First-principles data

## O vacancy near the interface of SiO$_{2}$ deposited on the polar faces of GaN, a-SiO$_{2}$/GaN(000$\bar{1}$) N-face, interface 2, 1.4 Å into the a-SiO$_{2}$
HISS results
remark: one site in one model; includes a wider rearrangement of the stack; the same calculation in HSE06 missed its lab check
(+2/0) charge transition level above the VBM of GaN: 2.82 eV